{"compound": "strontium palladium bismuth oxide SrPdBi2O6", "space_group": "R3", "method": "hybrid DFT (HSE06)", "remark": "doubtful: it includes the strain energy of another functional's geometry", "energy of formation [eV per atom]": -1.2}
{"compound": "Ba2LaSbO6", "space_group": "P4/mmm", "method": "DFT-PBEsol", "energy of formation [eV per atom]": -2.5}
{"compound": "platinum lead antimonide Pt3PbSb2", "space_group": "Cmcm", "method": "MACE-MPA-0 (machine-learned potential)", "energy of formation [eV per atom]": -0.4}
{"compound": "magnesium vanadium oxide Mg3V2O8", "space_group": "R-3m", "method": "LAK", "remark": "doubtful: it includes the strain energy of another functional's geometry", "energy of formation [eV per atom]": -2.7}